Mn2Fe3Pt5 (P4/mmm) by MACE-MPA-0 (machine-learned potential) (remark: not the ground state) → K0 199 GPa